Calculated properties

Crystal  Space group  Case  Method  Frequency of the lowest Γ-point optical mode (negative values denote imaginary frequencies) [cm⁻¹]
C8H8Br4  P2_1/c  under 1 GPa  r²SCAN+D3(BJ)  35.57